Calculations on a neutral Cd-on-Te antisite (site 1 of 3) in CdHg6SeTe6 [Imm2] (28-atom cell) with r2SCAN yield a calculated occupied-unoccupied gap of 0.000 eV.
With DD-r²SCANH, we obtain for a Tl-for-Sn substitution in RbSnCl3 [R-3] (x_Tl = 25%) a calculated occupied-unoccupied gap of 2.585 eV, a net spin magnetisation per cell of 1 μB and a maximum site-projected spin moment of 0.324 μB.
With HSE06, we obtain for In6NAs5 [Cm] a calculated occupied-unoccupied gap of 0.056 eV.
Calculations on an As-for-S substitution (next to 1 Cu, 1 Hf and 2 Sc) in ScCuHfS4 [Imma] (1 of 16 replaced) with PBEsol yield a calculated occupied-unoccupied gap of 0.000 eV.
With HSE06, we obtain for a Se-for-O substitution (site 3 of 4) in Ba2VO4 [P2_1/c] (1 of 16 replaced) a calculated occupied-unoccupied gap of 2.153 eV, a net spin magnetisation per cell of 4 μB and a maximum site-projected spin moment of 0.763 μB.
Calculations on a neutral P vacancy (next to 1 P) in ordered In0.5Ga0.5P [R-3m] (32-atom simulation cell) with AM05 yield a calculated occupied-unoccupied gap of 0.000 eV.
Calculations on a Cu-for-Mg substitution in CaMgS2O8 [P-3m1] (1 of 6 replaced) with revM06 yield a calculated occupied-unoccupied gap of 6.691 eV, a net spin magnetisation per cell of 1 μB and a maximum site-projected spin moment of 0.902 μB.
Calculations on a Mn-for-Mo substitution in scheelite-type BaMoO4 [I4_1/a] (1 of 4 replaced) with evGW@r²SCAN yield a calculated occupied-unoccupied gap of 3.383 eV.
With PBEsol, we obtain for In7AlP2As6 [Pmm2] a calculated occupied-unoccupied gap of 0.000 eV.
With HSE06, we obtain for a neutral Ba vacancy in BaZnOS [Pca2_1] (32-atom simulation cell) (remark: doubtful) a calculated occupied-unoccupied gap of 0.401 eV.
With HSE06, we obtain for a Ge-for-Pb substitution in pyrite-type PbO2 [Pa-3] (x_Ge = 12.5%) a calculated occupied-unoccupied gap of 0.195 eV and a calculated widest band gap in the vicinity of the Fermi level of 0.204 eV. As measured, undoped PbO2 (β, P42/mnm) has an optical gap of 1.7 eV.
With SG4, we obtain for a neutral In vacancy in ordered In0.4Ga0.6Sb [I-4m2] (30-atom simulation cell) a calculated occupied-unoccupied gap of 0.000 eV.